We ran r2SCAN + spin-orbit coupling on NbCoNi (space group Cmcm) and found that its magnetic anisotropy constant K is 0.38 MJ/m³ and its magnetocrystalline anisotropy energy is 0.092 meV per magnetic atom.
When Sc4Co2CuZn (space group No. 166) is calculated with r2SCAN + spin-orbit coupling, the magnetic anisotropy constant K is -0.0049 MJ/m³ and the magnetocrystalline anisotropy energy is -0.0021 meV per magnetic atom.